DFT results

Crystal	Symmetry	Case	Method	Result
In3GaAl2Sb6	P-4m2, tetragonal	neutral antimony vacancy defect (site 3 of 3), calculated in a cell of 24 atoms	PBEsol	mean outward relaxation of the nearest neighbours around the defect -0.262 angstrom; maximum change in position of a host atom 1.048 angstrom
Mg2H2O3	P-3m1	-	r²SCAN+D3(BJ)	a-axis length 3.034 angstrom; c-axis lattice parameter 7.216 angstrom